DFT results

Si(111) surface terminated by one H per top-layer Si, after replacement of 5.2 per nm² of the H by Cl, one impact of a neutral 50 eV Ar atom, incident along the surface normal, on a trajectory passing 1.16 Å from the Cl atom 2.0 Å above the top and 1.16 Å from the Si atom 0.1 Å below the top, substrate at 0 K, at the moment of maximum force on the projectile | PBEsol on r2SCAN geometries (remark: not checked against measurements; one trajectory, not a mean) | potential energy with respect to the substrate at rest and the projectile at infinite separation: 12.56 eV
reconstructed adsorbate-free β-Si<sub>3</sub>N<sub>4</sub>(0001), one impact of a neutral 25 eV N atom, incident along the normal, aimed at a point 0.1 Å from the highest Si atom, on a line that passes 0.10 Å from Si 0.6 Å below the top and 1.66 Å from N at the top, slab at 0 K, at the moment of the greatest force on the projectile | r2SCAN (remark: not checked against measurements; one trajectory, not a mean) | potential energy with respect to the substrate at rest and the projectile at infinite separation: 17.36 eV